C15 CaNi2 (space group Fd-3m) was studied in r2SCAN meta-GGA, where its compression modulus equals 101 GPa. Within r²SCAN+rVV10, ErBiO₃ (space group Ibca) is found to have a density of 9.04 g/cc and an energy relative to the most stable decomposition products of 73 meV/atom.